First-principles data

cubic O₃SrTi (space group Pm3̄m) (+1.5% biaxial strain in the (001) plane, other dimensions held) was studied in GW (G₀W₀@PBE), where its theoretical band gap equals 3.1 eV. In the lab, unstrained O3SrTi (cubic perovskite, Pm-3m) shows a band gap of 3.2 eV.
Within DFT-PBEsol, HgLi₃ (space group Fm3̄m) is found to have a theoretical band gap of 0.0 eV.
Within GW (G₀W₀@PBE), KNbO3 (space group P4mm) (-0.75% uniaxial strain along [110]) is found to have a theoretical band gap of 2.8 eV.
Within HSE06@PBE, Ag₂MgS₄Si (space group I4̄) (+3% biaxial strain in the (001) plane) is found to have a theoretical band gap of 2.8 eV.
double perovskite Ba₂CaMoO₆ was studied in HSE06@PBE, where its theoretical band gap equals 3.9 eV.
alpha-H₂Mg was studied in PBE0@PBE, where its theoretical band gap equals 5.6 eV.
Within GW (G₀W₀@PBE), O₃PbTi (space group Pm3̄m) (on the lattice of PbSnO3) is found to have a theoretical band gap of 2.7 eV.
Within DFT-PBEsol, W5Mo2N7 (space group P-6m2) (at 2 GPa) is found to have a theoretical band gap of 0.0 eV.